With r2SCAN+rVV10, we obtain for LiK₃Br₄ in R-3c a theoretical density of 2.86 g/cm³, an energy relative to competing phases of 35 meV atom⁻¹ and a cohesive energy Ec of 3.17 eV atom⁻¹.

With HSEsol, we obtain for In4SnS4 in Pa-3 an optical dielectric constant of 7.24, a frequency of the lowest Γ-point optical mode of 40 1/cm and a maximum zone-center phonon frequency with LO-TO splitting of 334 1/cm.